PBEsol ΔSCF on r²SCAN+rVV10 geometries predicts that a surface Al atom (bonded to 3 O, and to C of the adsorbate; 0.6 Å above the adsorbate-free surface's top heavy atom; one of 2 alike) beside reacted AlMe3 (split into CH3Al (on O) and 2 × CH3 (on Al)) on bare (0001) surface of α-Al2O3 (coverage 0.73 per nm²) (remark: its lab check passed, but had no case like this; its calibration, in a metal, may not carry over; other products may be lower) has an Al 2p3/2 core ionization energy (relative to the vacuum level of the surface with no adsorbate, calibrated using one experimental peak) of 77.51 eV.